formula & space group & method & result \\
\hline
CaMg$_{2}$P$_{2}$ & P-3m1 & r²SCAN & V/N 21.5 Å^3/atom \\
B$_{2}$Li$_{3}$O$_{6}$Sc & P2$_{1}$/c & HSE06 & ε$_{∞}$ 2.85; refractive index (RI) 1.69; n$_{max}$ − n$_{min}$ 0.050; R (below E$_{g}$) 0.065; electronic polarizability 10.4 Å³ per formula unit \\